At the GGA-PBE level, Ba2NdIn (space group Fm-3m) shows a density of 5.348 g/cm3, a mean distance to the closest neighbouring atom of 3.775 Å, a lattice parameter a of 8.719 Å and an average distance from the Ba site to its 8 nearest neighbors of 3.775 Å.

At the GGA-PBEsol level, CoPt2Ni3 (space group Cm, monoclinic) (+2.4% biaxial strain in the (100) plane, other dimensions held) shows a density of electronic states g(E) within roughly 0.2 eV on either side of the Fermi level of 1.359 states/eV per atom, a spin polarisation near the Fermi level of -70.20 %, a highest spin magnetic moment among all atomic sites of 1.913 Bohr magnetons, a strain energy of 21.85 meV per atom and an average in-plane stress (σxx + σyy)/2 (tensile > 0) of 11.30 GPa.